r2SCAN+rVV10 run on lithium dichromate (#12) finished: crystallographic density Dx = 2.49 g/cm^3, decomposition energy (negative if stable) = 60 meV/atom, cohesive energy per atom = 4.73 eV per atom
r2SCAN+rVV10 run on C (Immm) finished: crystallographic density Dx = 1.95 g/cm^3, decomposition energy (negative if stable) = 426 meV/atom, cohesive energy per atom = 7.28 eV per atom; vs lab value: density = 2.25 g/cm³ (3D-polymerized body-centred orthorhombic, phase C, polycrystal, quenched from 13 GPa, 670 K, direct density measurement); C (phase not stated): cohesive energy = 7.36 eV per atom (0 K)
r2SCAN+rVV10 run on Ba3Zn3(TeO6)(PO4)2 (P321) finished: formation energy per atom = -2.5 eV per atom
r2SCAN+rVV10 run on Ba2AlSe3 (#167) finished: crystallographic density Dx = 4.63 g/cm^3, decomposition energy (negative if stable) = 117 meV/atom, cohesive energy per atom = 4.53 eV per atom